Computed values

| compound | symmetry | case | method | remark | result |
|---|---|---|---|---|---|
| monoclinic hafnia | No. 14 | Mo on the Hf site (MoHf), total magnetic moment 2 μB for q = -2 and 1 μB for q = -3 | DD-r2SCAN | one charge is never the lowest (negative U); such values missed their lab check | vertical photoionisation energy for electron release from charge state -3 1.76 eV |
| low-density amorphous InGaZnO4 (5.24 g/cm³) | - | O atom (bonded to 1 In, 1 Ga and 1 Zn; 3.39 Å from the defect) at an O vacancy (charge 0; the missing O was bonded to 2 In, 1 Ga and 1 Zn; nearest metals Ga at 1.6 Å, Zn at 1.7 Å, In at 2.5 Å, In at 3.2 Å and Ga at 3.8 Å) | HSE06 on r2SCAN geometries | such values missed their lab check; a learned potential made the glass | C_Q(¹⁷O) 5.43 MHz |
| gaseous YF3 | - | name: yttrium trifluoride | CCSD(T)//ωB97X-D3(BJ) | not checked against measurements | vertical IE 13.80 eV; vertical electron affinity (VEA) 0.77 eV; adiabatic electron affinity (AEA) 1.06 eV; VDE (anion) 1.31 eV |
| gaseous GeCl3I⁺ | - | doublet, cation of: trichloroiodogermane | ωB97X-D3(BJ) | - | shortest center-to-ligand Ge-Cl distance 2.070 Å; largest Ge–Cl separation between centre and ligand 2.088 Å; germanium–iodine distance 2.626 Å; smallest chlorine–germanium–chlorine angle 115 degrees; widest angle at germanium between two Ge–Cl bonds 116 degrees; smallest angle subtended at germanium by its chlorine and iodine neighbours 93 degrees |